{"compound": "ordered GaP0.25As0.5Sb0.25", "space_group": "#38", "system": "neutral V_Sb, relative to the pure elements, supercell of 32 atoms", "method": "SevenNet-0 (machine-learned potential)", "formation energy [eV]": 1.6}
{"compound": "ordered Mg0.25Hg0.75Se0.5Te0.5", "space_group": "#35", "system": "neutral Hg_i, relative to the pure elements, supercell of 32 atoms", "method": "PET-OMat-S (machine-learned potential)", "formation energy [eV]": 1.3}
{"compound": "Zr4VCN4", "space_group": "#1", "system": "neutral v_N (site 4 of 4), relative to the pure elements, supercell of 30 atoms", "method": "r2SCAN+D3(BJ)-ATM+SOC", "remark": "doubtful: it includes the strain energy of another functional's geometry", "formation energy [eV]": 3.7}
{"compound": "YPt2Pd", "space_group": "P4/mmm", "system": "neutral Y vacancy, 32-atom cell, from the pure elements", "method": "r2SCAN meta-GGA", "formation energy [eV]": 5.8}
{"compound": "Pd7Ag5", "space_group": "#25", "system": "neutral V_Ag (next to 6 Ag and 6 Pd), supercell size: 36 atoms, chemical potential limit: Pd-rich", "method": "HSE06 hybrid DFT", "remark": "doubtful: it includes the strain energy of another functional's geometry", "formation energy [eV]": 1.0}
{"compound": "Au4Ag", "space_group": "#139", "system": "neutral V_Au (next to 12 Au), supercell size: 25 atoms, chemical potential limit: Ag-rich", "method": "DFT-LDA", "remark": "doubtful: it includes the strain energy of another functional's geometry", "formation energy [eV]": 1.6}
{"compound": "Pt4AgZn5", "space_group": "P4/mmm", "system": "neutral Pt vacancy (site 2 of 2), 40-atom cell, from the pure elements", "method": "r2SCAN meta-GGA", "formation energy [eV]": 1.3}
{"compound": "ordered ZnS0.5Te0.5", "space_group": "#160", "system": "neutral V_Te (site 2 of 2), relative to the pure elements, supercell of 32 atoms", "method": "r2SCAN+SOC", "remark": "doubtful: it includes the strain energy of another functional's geometry", "formation energy [eV]": 3.0}
{"compound": "Hf2Ta3Ge4", "space_group": "#14", "system": "neutral Ge_Ta (14-fold site), relative to the pure elements, supercell of 36 atoms", "method": "HSE06 hybrid DFT", "remark": "doubtful: it includes the strain energy of another functional's geometry", "formation energy [eV]": 4.2}
{"compound": "SnGe7Si4", "space_group": "#6", "system": "neutral H_i, relative to the pure elements, supercell of 24 atoms", "method": "optB86b-vdW", "remark": "doubtful: it includes the strain energy of another functional's geometry", "formation energy [eV]": 1.4}
{"compound": "MoSi7C8", "space_group": "#119", "system": "neutral V_C (next to 1 Mo and 3 Si), relative to the pure elements, supercell of 32 atoms", "method": "r2SCAN meta-GGA", "formation energy [eV]": 1.7}
{"compound": "Ti5Mo3C2N2", "space_group": "#5", "system": "neutral V_Ti (site 1 of 4), relative to the pure elements, supercell of 36 atoms", "method": "HSE06 hybrid DFT", "remark": "doubtful: it includes the strain energy of another functional's geometry", "formation energy [eV]": 3.3}
{"compound": "ordered BaIn0.5Ga3.5", "space_group": "#115", "system": "neutral V_Ga (site 2 of 5), relative to the pure elements, supercell of 30 atoms", "method": "SevenNet-0 (machine-learned potential)", "formation energy [eV]": 0.6}
{"compound": "In2GaAl3As6", "space_group": "#156", "system": "neutral V_Al (site 1 of 3), relative to the pure elements, supercell of 36 atoms", "method": "mBEEF", "remark": "doubtful: it includes the strain energy of another functional's geometry", "formation energy [eV]": 3.5}
{"compound": "Ni6InSn", "space_group": "#187", "system": "neutral C_i, relative to the pure elements, supercell of 24 atoms", "method": "SevenNet-l3i5 (machine-learned potential)", "formation energy [eV]": -0.1}
{"compound": "CaMgAl", "space_group": "#12", "system": "neutral Mg_Al, relative to the pure elements, supercell of 36 atoms", "method": "vdW-DF-C09", "formation energy [eV]": 0.3}
{"compound": "La3Cu4P4", "space_group": "Immm", "system": "neutral C interstitial, 33-atom cell, from the pure elements", "method": "HSE06 hybrid DFT", "remark": "doubtful: it includes the strain energy of another functional's geometry", "formation energy [eV]": 2.7}
{"compound": "Cd2Zn2SSe3", "space_group": "Amm2", "system": "neutral Cd vacancy, 32-atom cell, from the pure elements", "method": "DFT-LDA", "remark": "doubtful: it includes the strain energy of another functional's geometry", "formation energy [eV]": 3.5}
{"compound": "Mo2Ru3Si3Ge2", "space_group": "#10", "system": "neutral Ge_Si (next to 2 Ge, 4 Mo, 4 Ru and 4 Si), relative to the pure elements, supercell of 30 atoms", "method": "DFT (PBEsol)", "formation energy [eV]": 0.6}
{"compound": "InGa4AlSb6", "space_group": "#3", "system": "neutral V_Sb (next to 1 Al, 2 Ga and 1 In), relative to the pure elements, supercell of 24 atoms", "method": "r2SCAN meta-GGA", "remark": "doubtful: the k-mesh, or the interpolation on it, may be too coarse", "formation energy [eV]": 2.7}
{"compound": "TaPd5Al", "space_group": "P4/mmm", "system": "neutral Ta vacancy, 28-atom cell, from the pure elements", "method": "r2SCAN meta-GGA", "formation energy [eV]": 2.1}
{"compound": "CsCaN3O6", "space_group": "R3", "system": "neutral Ca vacancy, 44-atom cell, from the pure elements", "method": "r2SCAN meta-GGA", "formation energy [eV]": 9.0}
{"compound": "TiMo3S6Se2", "space_group": "#25", "system": "neutral V_Mo (next to 6 S), relative to the pure elements, supercell of 24 atoms", "method": "PET-OMAD-S (machine-learned potential)", "remark": "doubtful: it includes the strain energy of another functional's geometry", "formation energy [eV]": 4.8}
{"compound": "Pd14AuBi", "space_group": "#123", "system": "neutral Bi_Pd (site 5 of 5), relative to the pure elements, supercell of 32 atoms", "method": "r2SCAN meta-GGA", "formation energy [eV]": -0.7}